Simulation summary

| Compound | Space group | Method | Tc within anisotropic Migdal-Eliashberg theory at the r2SCAN level [K] |
|---|---|---|---|
| MoH2 | Fm-3m | anisotropic Eliashberg theory in r2SCAN | 12.6 |
| L10 PtHg | - | anisotropic Eliashberg theory in r2SCAN | 0.0 |